Compound & Symmetry & Functional & T_c obtained by solving the anisotropic Eliashberg equations [K] & measured \\
\hline
BiTh2LaSb2 & P-3m1, trigonal & anisotropic Eliashberg theory in PBEsol & 0.0 & - \\
Ir3ScB & Pm-3m, cubic & anisotropic Eliashberg theory in PBEsol & 0.0 & - \\
Cu4PdY & F-43m, cubic & anisotropic Eliashberg theory in PBEsol & 0.0 & - \\
Ta2B & I4/m, tetragonal & anisotropic Eliashberg theory in PBEsol & 0.4 & Ta2B (C16 (Al2Cu type), I4/mcm): superconducting temperature = 3.12 K \\
SrGeN & P4/nmm, tetragonal & anisotropic Eliashberg theory in PBEsol & 2.2 & - \\
PbTlSe2 & P4/mmm, tetragonal & anisotropic Eliashberg theory in PBEsol & 8.4 & - \\
CaF2-type Ga2Pt & - & anisotropic Eliashberg theory in PBEsol & 1.9 & superconducting temperature = 1.8 K (CaF2 type) \\
ThPbTe & I4/mmm, tetragonal & anisotropic Eliashberg theory in PBEsol & 0.0 & - \\